Calculated properties

* an isolated pair of neutral Mn and Rb atoms, lowest electronic state found, head-on collision, by centre-of-mass energy: scalar-relativistic CCSD(T) (remark: not checked against measurements) minimum internuclear distance at a collision energy of 1 eV 2.727 Å, minimum internuclear distance at a collision energy of 30 eV 1.336 Å, minimum internuclear distance at a collision energy of 100 eV 1.041 Å, minimum internuclear distance at a collision energy of 300 eV 0.806 Å, minimum internuclear distance at a collision energy of 1000 eV 0.574 Å, minimum internuclear distance at a collision energy of 3000 eV 0.3964 Å
* amorphous Al2O3 with 7.2 OH/nm², reaction O-H* + MoO2Cl2 → O-MoO2Cl* + HCl at a full inhibitor layer of ethanethiol (bound by EtSH + OH* → C2H5S* + H2O; 4.5 per nm²), less one molecule per cell,, 1.11 nm² cell: r2SCAN+rVV10 (remark: one patch of a glass that a learned potential made; the slab has a lower form) H–Cl distance of the forming or breaking bond in the activated complex 1.52 Å, Mo–O distance of the forming or breaking bond in the activated complex 1.93 Å, O–H distance of the forming or breaking bond in the activated complex 1.23 Å, Mo–Cl distance of the forming or breaking bond in the activated complex 3.08 Å
* porous organosilicate glass (SiCOH) with two methyl groups to three Si (modelled as Si27C18O45H54), one Ne atom, at one cell's bottleneck, centred 2.69 Å from the nearest atom of the undisturbed glass, closest contact Ne to H 2.71 Å: r2SCAN+rVV10 (remark: the glass is a bond-switching model; a lower path may be missing; the top is approximate, as no saddle converged) jump distance 0.8 Å, max. net displacement of a matrix atom in the diffusion jump 0.0 Å, single-hop migration barrier from the shallower site (coarser settings) 0.00 eV, energy barrier for that single jump from its lower-energy side at coarser settings 0.00 eV
* reaction GeF2(NH2)(g) + e⁻ → GeF(NH2)⁺(g) + F(g) + 2e⁻: PBE0-D3(BJ)//ωB97X-D3(BJ) (remark: not checked against measurements) 0 K thermochemical limit for the reaction 12.70 eV
* gaseous CHClBr, name: bromochloromethyl radical: ωB97M-V//ωB97X-D3(BJ) (remark: not checked against measurements) vertical IE 8.40 eV, vertical electron affinity (VEA) 0.51 eV, electron affinity E(optimized neutral) − E(optimized anion) 1.53 eV, VDE of the anion 2.65 eV
* Si(100)-(2×1), with one F on each dimer atom, O atom (in C2H4O2; bonded to C, and to Si of the surface) of reacted acetic acid (inserted into a surface Si-Si bond), coverage 0.85 per nm²: r2SCAN+rVV10 (remark: other products may be lower) bonded O–C distance 1.43 Å, distance from adsorbate O to the bonded surface Si atom 1.64 Å, z coordinate relative to the highest non-hydrogen atom of the slab without adsorbate -0.5 Å
* α-quartz silicon dioxide (No. 154), Li-Al pair (Li_i–Al_Si), charge 0, C2 symmetry: r²SCAN ⟨d(Al–O)⟩ over 4 O neighbors of the defect Al 1.737 Å, net integrated spin magnetization 0 Bohr magnetons
* cubic boron arsenide, Y at the B position (Y_B), neutral, Y relaxed off the site, like an interstitial beside a vacancy, 1e20 defects/cm³: r2SCAN + T-matrix and Boltzmann transport (remark: this method missed its lab check) average rate of phonon scattering by defects at 1.5 THz 1.6 ns⁻¹, average rate of phonon scattering by defects at 2 THz 8.8 ns⁻¹, average rate of phonon scattering by defects at 3 THz 150 ns⁻¹, average rate of phonon scattering by defects at 4 THz 130 ns⁻¹, average rate of phonon scattering by defects at 6 THz 97 ns⁻¹, average rate of phonon scattering by defects at 8 THz 100 ns⁻¹